First-principles data

Within r2SCAN+SOC, a neutral C interstitial in ScHf3Zn8 (P3m1) (36-atom cell) is found to have an electronic density of states near the Fermi level (within about 0.4 eV) of 0.681 states/eV per atom.